DFT (r2SCAN) predicts that In2Ga2GeO8 in C2/m has a lattice parameter a of 12.95 Å, a cell length b of 3.152 Å, a lattice constant c of 9.747 Å, a crystallographic density Dx of 5.817 g/cc, a nearest-neighbor distance averaged over all atoms of 1.880 Å and a cell angle beta (conventional cell) of 125.2 °.
rVV10 predicts that V2MoWS8 in Pmm2 has a volume per atom of 18 Å³ per atom.